Pt6S7O (R32) / GGA-PBEsol / E_f: -0.17 eV per atom
orthorhombic Mn3Rb2S4 (Ibam, #72), O(i)×, 36-atom simulation cell / LDA (remark: not the ground state) / total spin moment m_s of the cell: 58 μ_B / maximum site-projected spin moment: 4.686 μ_B